Simulation summary

Al2CrNb3C2 [P3m1] by HSE06 => bulk modulus 191 GPa
Zn3Hg2STe4 [R3m] by PET-MAD-S 1.6 (machine-learned potential) => bulk modulus 46 GPa
SnPbS3 [Pm-3m], pressure: 12 GPa by vdW-DF-cx => bulk modulus 110 GPa
GaNi2Fe4Ge [P-4m2] by MACE-MPA-0 (machine-learned potential) => bulk modulus 172 GPa
SnW3 [Pm-3n] by PBEsol => bulk modulus 262 GPa
K2O [Pnma] by PBEsol => bulk modulus 26 GPa
Zr2Ge [P4/nmm] by PET-MAD-S 1.6 (machine-learned potential) => bulk modulus 106 GPa
Ag2Pd5Se [I4mm] by PBEsol => bulk modulus 144 GPa
CsCN [Pmmn] by vdW-DF3-opt1 => bulk modulus 15 GPa
PtAgCuAl [Pmmm] by PET-OMat-S (machine-learned potential) => bulk modulus 145 GPa
Al5Ru2Ta [I4/mmm] by PBEsol => bulk modulus 148 GPa
Al2PtEu [R-3m] by r2SCAN => bulk modulus 72 GPa
BaHfSb2O8 [P-3m1] by CHGNet 0.3.0 (machine-learned potential) => bulk modulus 49 GPa
HgSnPb2Te4 [P2/m] by MACE-MPA-0 (machine-learned potential) => bulk modulus 38 GPa
Ag2Mg2SrBa [Cmmm] by PET-MAD-S 1.6 (machine-learned potential) => bulk modulus 30 GPa
LiMgSrSi2 [P42/mmc] by PET-OMat-S (machine-learned potential) => bulk modulus 45 GPa